Calculated properties

NbW2 [Cmmm], (100) surface, 6.4 Å film / r²SCAN+rVV10 / density of states N(E) averaged over approximately EF ± 0.2 eV 1.057 states/eV per atom
(0 1 0) alpha-tungsten diphosphide surface, 7.9 Å film / PBEsol / density of states N(E) averaged over approximately EF ± 0.2 eV 0.528 states/eV per atom
(1 0 0) orthorhombic V4NiGa surface [Cmmm], 3.9 Å film / LDA / density of states N(E) averaged over approximately EF ± 0.2 eV 1.349 states/eV per atom
Zr4NbC4, (001) film, about 9 Å thick (on the ordered crystal's own axes), with Ge for the outermost C / r2SCAN / density of states N(E) averaged over approximately EF ± 0.2 eV 0.604 states/eV per atom
orthorhombic WSnS4 [Pmmn], sheet, 3 layers / HISS / density of states N(E) averaged over approximately EF ± 0.2 eV 0.176 states/eV per atom
BaCa2Au2 [I4/mmm], (100) surface, 4.8 Å film / PBEsol (remark: doubtful) / density of states N(E) averaged over approximately EF ± 0.2 eV 0.806 states/eV per atom
MgMnGe [P4/nmm], (100) surface, 5.7 Å film / PBEsol / density of states N(E) averaged over approximately EF ± 0.2 eV 0.685 states/eV per atom / spin polarization near EF -9.57 % / largest local magnetic moment (spin contribution) 2.746 Bohr magnetons
tetragonal Ti2VGe2 [P4/mbm] / PBEsol / density of states N(E) averaged over approximately EF ± 0.2 eV 0.573 states/eV per atom
V2FePt3 [Cmmm], (010) surface, 17.0 Å film / r²SCAN+rVV10 (remark: not the ground state; doubtful) / density of states N(E) averaged over approximately EF ± 0.2 eV 0.763 states/eV per atom / spin polarization near EF 7.24 % / largest local magnetic moment (spin contribution) 3.115 Bohr magnetons
NbRh5, (100) film, about 8 Å thick, with Ta for the outermost Nb / PBEsol / density of states N(E) averaged over approximately EF ± 0.2 eV 1.350 states/eV per atom
tetragonal CaPtAuAl2 [P4/nmm] / r2SCAN / density of states N(E) averaged over approximately EF ± 0.2 eV 0.485 states/eV per atom
Mg2PdAl [P63/mmc], (0001) surface, 17.2 Å film / rev-vdW-DF2 / density of states N(E) averaged over approximately EF ± 0.2 eV 0.321 states/eV per atom
(10-10) hexagonal Ti2CoGa3 surface [P6_3/mmc], 13.0 Å film / HSE06 / density of states N(E) averaged over approximately EF ± 0.2 eV 0.268 states/eV per atom / spin polarization near EF 4.99 % / largest local magnetic moment (spin contribution) 1.640 Bohr magnetons
(1 1 0) CsCl-type neptunium monoarsenide surface, 7.3 Å film / PBEsol / density of states N(E) averaged over approximately EF ± 0.2 eV 2.807 states/eV per atom / spin polarization near EF 90.34 % / largest local magnetic moment (spin contribution) 3.923 Bohr magnetons
Pd7Cu5, (100) film, about 7 Å thick ({10-10} on the underlying hexagonal axes), with Zn for the outermost Cu / PBEsol / density of states N(E) averaged over approximately EF ± 0.2 eV 1.165 states/eV per atom
(0001) hexagonal Au2Bi3 surface [P6_3/mmc], 20.0 Å film / rMGGAC / density of states N(E) averaged over approximately EF ± 0.2 eV 0.510 states/eV per atom